Simulation summary

Compound & Symmetry & Method & Result \\
\hline
EuTiO3 & Pm-3m & r²SCAN & computed E$_{gap}$ 0.00 eV \\
(121) orthorhombic Al$_4$Lu surface & Imma & r²SCAN & non-dissociative N$_2$ adsorption energy with the r2SCAN functional -0.50 eV \\